Ba3Sr (Cmcm), (001) surface, 13.7 Å film by PET-OMAD-S (machine-learned potential) -> surface energy per unit area 0.23 J m-2
tetragonal ordered Hf1.5Zr0.5Pd (#99), (110) face, 9.3 Å film by optB88-vdW (remark: doubtful: it includes the strain energy of another functional's geometry) -> surface energy per unit area 2.08 J m-2
hexagonal titanium copper silicide Ti3Cu4Si2 (#189), (10-10) face, 15.7 Å film by r²SCAN -> surface energy per unit area 2.35 J m-2
rhombohedral rubidium hexafluorobismuthate (#148), (11-20) face, 15.7 Å film by LDA (remark: doubtful: it includes the strain energy of another functional's geometry) -> surface energy per unit area 0.16 J m-2
Co5Pd (P-3m1), (10-10) surface, 4.4 Å film by GGA-PBEsol -> surface energy per unit area 2.51 J m-2
AuO (I41/a), (110) surface, 9.6 Å film by MS0 (remark: doubtful: it includes the strain energy of another functional's geometry) -> surface energy per unit area 0.66 J m-2
rhombohedral barium hexafluorotitanate (#166), (11-20) face, 14.8 Å film by vdW-DF-cx (remark: doubtful: it includes the strain energy of another functional's geometry) -> surface energy per unit area 0.37 J m-2
monoclinic intermetallic Sr4Mg3Zn2 (#12), (110) face, 12.8 Å film by HSE (remark: doubtful: it includes the strain energy of another functional's geometry) -> surface energy per unit area 0.62 J m-2
trigonal yttrium zirconium nitride YZr2N3 (#164), (10-10) face, 14.2 Å film by GGA-PBEsol -> surface energy per unit area 2.98 J m-2
Ni3CuAl2 (P4/mmm), (110) surface, 8.2 Å film by HISS (remark: doubtful: it includes the strain energy of another functional's geometry) -> surface energy per unit area 1.78 J m-2
trigonal ordered In0.5Ga0.5As0.25Sb0.75 (#156), (11-20) face, 4.4 Å film by LDA (remark: doubtful: it includes the strain energy of another functional's geometry) -> surface energy per unit area 0.41 J m-2
Ir2Si (Pnma), (100) surface, 13.1 Å film by r²SCAN+SOC (remark: doubtful: it includes the strain energy of another functional's geometry) -> surface energy per unit area 2.48 J m-2
orthorhombic intermetallic Sc6Au5Ag (#65), (010) face, 21.5 Å film by HSEsol (remark: doubtful: it includes the strain energy of another functional's geometry) -> surface energy per unit area 1.33 J m-2
tetragonal tungsten silicide W3Si4 (#139), (100) face, 6.3 Å film by r²SCAN+SOC -> surface energy per unit area 3.05 J m-2
monoclinic intermetallic Sc8AgGa2 (#12), (110) face, 4.4 Å film by HSE (remark: doubtful: it includes the strain energy of another functional's geometry) -> surface energy per unit area 1.14 J m-2
orthorhombic bismuth aluminum oxide BiAlO3 (#54), (001) face, 4.9 Å film by MACE-MPA-0 (machine-learned potential) -> surface energy per unit area 0.90 J m-2
YNiP2 (I-4m2), (100) surface, 7.5 Å film by r²SCAN -> surface energy per unit area 1.71 J m-2
delafossite copper gallium oxide, (10-10) face, 6.0 Å film by SevenNet-0 (machine-learned potential) -> surface energy per unit area 1.33 J m-2
Ba3WO6 (C2/m), (010) surface, 12.1 Å film by HSE12 (remark: doubtful: it includes the strain energy of another functional's geometry) -> surface energy per unit area 0.64 J m-2
tetragonal intermetallic Cu3In (#139), (100) face, 3.8 Å film by MACE-MPA-0 (machine-learned potential) -> surface energy per unit area 0.96 J m-2
NiAs-type NbS (P63/mmc), (11-20) surface, 9.8 Å film by SG4 (remark: doubtful: it includes the strain energy of another functional's geometry) -> surface energy per unit area 1.39 J m-2
tetragonal intermetallic Ir3Pt (#123), (110) face, 9.6 Å film by GGA-PBEsol -> surface energy per unit area 3.02 J m-2
L12 ZrPt3 (#221), (111) face, 6.9 Å film by HSE12 (remark: doubtful: it includes the strain energy of another functional's geometry) -> surface energy per unit area 2.08 J m-2
tetragonal intermetallic YRh2Sn (#139), (100) face, 11.1 Å film by GGA-PBEsol -> surface energy per unit area 1.32 J m-2
hexagonal tantalum tin selenide TaSnSe2 (#194), (11-20) face, 5.1 Å film by HSE (remark: doubtful: it includes the strain energy of another functional's geometry) -> surface energy per unit area 0.90 J m-2
AuAsO3 (C2/m), (100) surface, 4.8 Å film by r²SCAN -> surface energy per unit area 0.48 J m-2
cubic intermetallic RhIn2 (#225), (111) face, 10.9 Å film by r²SCAN+SOC -> surface energy per unit area 0.90 J m-2
tetragonal strontium beryllium nitride SrBe2N2 (#140), (100) face, 5.6 Å film by r²SCAN -> surface energy per unit area 2.12 J m-2
PtIn2 (Fm-3m), (311) surface, 3.8 Å film by HSE (remark: doubtful: it includes the strain energy of another functional's geometry) -> surface energy per unit area 1.08 J m-2
cubic intermetallic MgZrIrAl (#216), (110) face, 4.5 Å film by r²SCAN -> surface energy per unit area 1.47 J m-2
triclinic ruthenium arsenide RuAs3 (#2), (001) face, 11.6 Å film by SevenNet-l3i5 (machine-learned potential) -> surface energy per unit area 0.79 J m-2
tetragonal intermetallic WPd4 (#87), (001) face, 9.6 Å film by LDA (remark: doubtful: it includes the strain energy of another functional's geometry) -> surface energy per unit area 2.68 J m-2